| formula | case | theory | distance from the Rh atom to its nearest neighbour, Si (charge +1) [Å] | displacement of the Rh atom from the lattice site (charge +1) [Å] | distance from the Rh atom to its nearest neighbour, Si (charge 0) [Å] | displacement of the Rh atom from the lattice site (charge 0) [Å] | distance from the Rh atom to its nearest neighbour, Si (charge -1) [Å] | displacement of the Rh atom from the lattice site (charge -1) [Å] |
|---|---|---|---|---|---|---|---|---|
| 4H-CSi | Rh incorporated on the C sublattice, 2a site, CN = 4 (Si), d_avg = 1.89 Å | DD-RSH-CAM | 2.19 | 0.37 | 2.20 | 0.47 | 2.21 | 0.56 |